1. monoclinic ordered Hf0.5Zr0.5Se2 (No. 12), atomically thin sheet, 2 layers: PBE+D3(BJ) hole mass (harmonic mean over directions) 0.176 m_e